DFT results

Compound	Case	Method	Bader net atomic charge of the reacting Cu at the saddle point [e]	Bader net atomic charge of the reacting C at the saddle point [e]	Bader net atomic charge of the reacting H at the saddle point [e]
bare Cu(111) slab	reaction AlMe3 → C3H8Al* + H* (by C-H scission; AlMe3 = trimethylaluminium), 0.88 nm² cell	r2SCAN+rVV10	0.14	-0.76	-0.12